First-principles data

Compound & Space group & System & Functional & Enthalpy of formation [eV/atom] \\
\hline
AlAu₂Hf & Fm3̄m & on the r2SCAN structure & RPA & -0.5 \\